| Compound | Symmetry | Case | Method | Remark | Result |
|---|---|---|---|---|---|
| CHCHCHCCCHO adsorbate on Rh(211) | - | - | r2SCAN+rVV10//rev-vdW-DF2 | the same calculation in rev-vdW-DF2 missed its lab check; the slab's lower magnetic state isn't used | formation energy (against CH4(g), H2O(g) and H2(g)) 6.50 eV |
| aqueous cleavage of the Ge-N bond of Ge(OH)3-NHGeH3 (a cluster model of germanium oxynitride) by HCl | - | associative route in 1 M pre-associated etchant with 3 extra explicit solvent waters | ωB97M-V/SMD//B3LYP-D4 | this method missed its lab check | electronic energy of the reactant complex relative to the separated reactants -96.3 kJ/mol; electronic energy of the first transition state relative to the separated reactants (Ge-Cl forms) -86.2 kJ/mol; electronic energy of the intermediate relative to the separated reactants (adduct) -99.8 kJ/mol; electronic energy of the second transition state relative to the separated reactants (Ge-N breaks) -53.9 kJ/mol; electronic energy of the product complex relative to the separated reactants -111.2 kJ/mol |
| gaseous HfCl3(OMe) | - | name: trichloro(methoxo)hafnium | binary-encounter-Bethe (BEB) theory on Hartree-Fock orbitals with an ωB97M-V threshold | not checked against measurements; Hartree-Fock's electronic state may differ from DFT's | peak total electron-impact ionization cross section 16.4 Å²; electron energy at the peak of the ionization cross section 76 eV |
| nickel monoaluminide (NiAl) | Pm-3m, No. 221 | free-standing 0.47 nm diameter [110] nanowire, modeled as a periodic Al3Ni3 cell of 6 atoms | PBEsol on rescaled r2SCAN geometries | not checked against measurements | excess energy over the bulk crystal (0 K) 1.617 eV/atom; excess energy per nominal surface area (0 K) 2.60 J/m² |
| amorphous gallium-zinc oxide (2:1 Ga:Zn) | - | O vacancy (charge +1; the missing O was bonded to 2 Ga and 1 Zn; nearest metals Ga at 1.6 Å, Zn at 2.0 Å, Ga at 2.5 Å, Zn at 2.9 Å and Ga at 3.1 Å) | r²SCAN | not checked against measurements; a learned potential made the glass; this form is never the stable one in HSE06 | standard deviation of the whole ESR pattern from In, Ga and H hyperfine splittings 99.4 mT; standard deviation of the whole ESR pattern from In, Ga and H hyperfine splittings (without the nucleus that adds most) 4.3 mT; participation ratio of the spin (as a share of a cell of about 170 atoms) 0.031 |
| adatom of S on the S face on free-standing monolayer WSSe (Janus 2H) | - | - | HSE | - | most stable charge with Fermi level in mid gap 0.00 e; only stable charge 0.00 e |
| reaction Ti(N(CH3)2)2(CH3)Cl* + H* → Ti(N(CH3)2)2Cl* + CH4* on Al-terminated Al3Ti(110) | - | - | optB88-vdW//rev-vdW-DF2 | the same calculation in rev-vdW-DF2 missed its lab check | activation barrier from the separately adsorbed reactants 0.77 eV |
| hydroxylated (101) face of α-cristobalite (SiO2) bearing 4.9 Q³ silanols per nm² | - | etch step (*O)2SiF2 + CH2F2(g) → (*O)SiF3 + *OCH2F (CH2F2 breaking the Si-O back bond; once the site has reacted with 1 HF), A_cell = 1.63 nm² | RPBE//r2SCAN+rVV10 | not checked against measurements | adsorption energy before reaction (negative if bound) 0.07 eV; reaction energy (from the separated reactants to the product) 0.64 eV; reaction energy (from the separated reactants to the product, at the best site found) 0.37 eV |
| CCHCHCHCC* → CCHCHCHC* + C* on Al/Sc-terminated Al3Sc(111) | - | - | harmonic transition-state theory on optB88-vdW//rev-vdW-DF2 | the same calculation in rev-vdW-DF2 missed its lab check on barriers | log10 of the forward rate constant in s⁻¹ (200 °C) 6.8; log10 of the forward rate constant in s⁻¹ (300 °C) 7.8; log10 of the forward rate constant in s⁻¹ (400 °C) 8.5 |
| the aqueous cleavage of the Ti-N bond of Ti(OH)3-NHTi(OH)3 (a cluster model of the oxidised surface of a nitride of Ti) by HBr | - | 3 further explicit waters, etchant at 1 mol/L, its parts already together, a path on which the metal first binds the new group | r2SCAN-D4/SMD//B3LYP-D4 | this method missed its lab check; includes the metal's uptake of water; the metal may hold too few waters; forms with a further bridge, which can be much lower, were left out | Gibbs energy of the reactant complex relative to the separated reactants (25 °C) -49.9 kJ/mol; Gibbs energy of the intermediate relative to the separated reactants (with the bond whole and a new group other than water on the metal, 25 °C) -33.4 kJ/mol; Gibbs energy of the second transition state relative to the separated reactants (Ti-N breaks, 25 °C) -11.8 kJ/mol; Gibbs energy of the product complex relative to the separated reactants (25 °C) -71.3 kJ/mol |
| carbon (C) | Fd-3m, No. 227 | interstitial C, charge -1, spin 1/2, about C2v symmetry, nucleus: C with 4 C at 1.50 to 1.55 Å, 3.53 Å from the atom with the most spin, mean of 4 alike | DD-PBE0 on HSE06 geometries | - | isotropic ¹³C hyperfine coupling a 12.1 MHz; axial ¹³C hyperfine coupling b (A∥ = a + 2b) 1.23 MHz; net spin on the atom (in its Voronoi cell) 0.009 electrons |
| gas-phase dissociation SnH2(PH3)⁻ (in loosely held pieces) → SnH(PH3)⁻ (as loosely held pieces) + H | - | - | ωB97M-V//ωB97X-D3(BJ) | not checked against measurements; a ground state's spin is unsure | dissociation energy at 0 K 2.64 eV |
| O vacancy near the SiO2/GaN interface, polar faces of GaN | - | GaN(000-1)/a-SiO2, N face, interface 2, 4.1 Å into a-SiO2, site coordinated by 2 Si, Fermi energy at the GaN valence-band edge, vs. O2 molecules | HISS | one site in one model; not checked against measurements | formation energy (charge +2) 2.61 eV; formation energy (charge +1) 4.19 eV; formation energy (charge 0) 5.40 eV |
| gas-phase reaction GaH2(SiH3) → GaH2 + SiH3 | - | - | a collision-limit estimate on r2SCAN-D4//PBE0-D3(BJ) | not checked against measurements | log10 of an upper bound on the high-pressure rate constant in s⁻¹ (200 °C) -12.9; log10 of an upper bound on the high-pressure rate constant in s⁻¹ (300 °C) -7.7; log10 of an upper bound on the high-pressure rate constant in s⁻¹ (400 °C) -4.1 |
| surface reaction of acac ligands with adsorbed HCOOH to adsorbed Hacac and HCOO on Ru(10-15) | - | Hacac: acetylacetone (enol), acac: acetylacetonate | optB88-vdW//rev-vdW-DF2 | the same calculation in rev-vdW-DF2 missed its lab check; the barrier may be too low, as DFT didn't follow the whole path | activation barrier from the separately adsorbed reactants 0.31 eV |
| second transition state in the aqueous cleavage of the Si-Si bond of Si(OH)3-SiH3 (a cluster model of silicon) by HF2⁻ | - | 2 further explicit waters, etchant at 1 mol/L, associative path; at this point: Si-Si breaks and H transfer | B3LYP-D4/C-PCM | - | Si-Si distance (bond to the leaving group) 3.487 Å; magnitude of the imaginary frequency 72 cm-1 |
| β-Si3N4(0001) (NH2: 6.0 nm⁻², NH: 6.0 nm⁻²) | - | band of the wag of NH2 bonded to Hf and Si (the 2nd highest in wavenumber of 3 such; one mode per cell) at the reacting site before the step N-HfCl3* + NH3 → N-HfCl2(NH2)* + HCl (earlier: HfCl4 binds at N-H and loses Cl as HCl), 1.5 nm² per periodic cell | r2SCAN+rVV10 | such values missed their lab check in r2SCAN+rVV10 | harmonic wavenumber 909 cm-1 |
| gas-phase reaction Ga(OEt)3 → GaH(OEt)2 + MeCHO | - | - | PBE0-D3(BJ) | not checked against measurements | activation enthalpy at 298 K (one step) 144.9 kJ/mol; activation entropy at 298 K and 1 bar (one step) 2 J/(mol K) |
| niobium mononitride (NbN) | Fm-3m, No. 225 | under uniaxial tension along [111], all other stress components relaxed | r²SCAN | in r2SCAN the structure is unstable, or nearly so, even before it's strained | volume change (at 60% tensile strain) 31.4 % |
| parkerite-type Bi2Pd3Se2 | - | r²SCAN geometry, cell setting with c < b < a | PBEsol + Boltzmann transport with a constant mean free path | not checked against measurements | transverse orbital magnetoresistance Δρ/ρ (averaged over three axes, with field times mean free path at 100 T nm) 1.6 %; transverse orbital magnetoresistance Δρ/ρ (averaged over three axes, with field times mean free path at 1000 T nm) 48 %; longitudinal orbital magnetoresistance Δρ/ρ (averaged over three axes, with field times mean free path at 100 T nm) 0.80 %; longitudinal orbital magnetoresistance Δρ/ρ (averaged over three axes, with field times mean free path at 1000 T nm) 17 % |
| gas-phase reaction Ru(EtCp)2 + Si(NH2)4 → Ru(NHSi(NH2)3)(EtCp) + EtCpH | - | second reactant: a molecular model of an amino group; surface modeled: silicon nitride; EtCpH: 1-ethylcyclopentadiene | PW6B95-D3(BJ)//ωB97X-D3(BJ) | not checked against measurements; the new group bends back onto the metal, which a surface may not allow | reaction enthalpy at 298 K 209.6 kJ/mol |
| Zr-substituted perovskite BaTiO3 (3 Zr on Ti sites per 8 formula units) | - | Cm structure, one quasi-random supercell, no external stress, pseudo-cubic axes a, b, c from shortest to longest | GGA-PBEsol | the same calculation in r2SCAN+rVV10 missed its lab check; the cell is polar, so this may be a frozen ferroelectric's response | soft-mode frequency along a 130 cm-1; soft-mode frequency along b 116 cm-1; soft-mode frequency along c 116 cm-1; soft-mode share of the ionic permittivity along a 0.44; soft-mode share of the ionic permittivity along b 0.25; soft-mode share of the ionic permittivity along c 0.25 |
| amorphous indium-zinc oxide (1:3 In:Zn) | - | Zn atom (neighbours O at 1.89, 1.94, 2.00 and 2.05 Å; nearest metal Zn at 2.86 Å; 2.51 Å from the defect) at interstitial H (charge 0; as H on metal; nearest metals Zn at 1.7 Å, Zn at 1.8 Å, Zn at 2.5 Å, Zn at 2.8 Å and Zn at 2.8 Å) | LAK on r2SCAN geometries | a learned potential made the glass; the structure isn't a minimum in HSE06; the isotropic part lacks core polarization; this form is never the stable one in HSE06 | isotropic ⁶⁷Zn hyperfine coupling -7.2 MHz; principal ⁶⁷Zn hyperfine value (smallest in size) -5.6 MHz; principal ⁶⁷Zn hyperfine value (middle in size) -6.6 MHz; principal ⁶⁷Zn hyperfine value (largest in size) -9.3 MHz |
| β-gallium(III) oxide | - | C–H defect pair (C_{O}–H_{i}), charge +3, on the O site with 3 Ga at 1.84 to 1.94 Å, atom: O with 1 C at 1.46 Å and 2 Ga at 1.93 to 2.14 Å, 1.5 Å from the defect | r2SCAN ΔSCF | such values missed their lab check | core-level O 1s binding-energy shift (relative to the same site in the perfect crystal) 2.45 eV; core-level O 1s binding-energy shift (relative to the mean over O's sites in the perfect crystal) 2.23 eV; initial-state part of the O 1s shift (relative to the same site in the perfect crystal) 2.40 eV; final-state (screening) part of the O 1s shift (relative to the same site in the perfect crystal) 0.05 eV |